Simulation summary

tetragonal VScMnO4 (P4122, No. 91); DFT-r2SCAN; density 4.46 g cm⁻³; E_compound − E_competing phases 9 meV/atom; cohesion energy 6.21 eV per atom
Ruddlesden–Popper Al2Pr2SrO7; r2SCAN+rVV10 (remark: or more); highest hole effective mass in any crystal direction 50 mₑ
BiMnSbS4 (P21); r2SCAN+rVV10; ΔE_f -0.58 eV per atom
rhombohedral CaPoO3(01-15) (R3c, No. 161); DFT-r2SCAN; surface energy 0.79 J/m^2
HfTi2TaNbC4N (Imm2); DFT-r2SCAN; volume per atom 10.9 Å³ per atom
orthorhombic TiCu2O3 (Pccm, No. 49); r2SCAN+U; net magnetic moment μ 0.00 Bohr magnetons per atom
monoclinic CuLuSe2 (C2/m, No. 12); DFT-HSE06; theoretical bandgap energy 2.04 eV
tetragonal ordered In0.5Al0.5Sb(110) (I-42d, No. 122); r2SCAN+rVV10; valence band maximum below the vacuum level 4.95 eV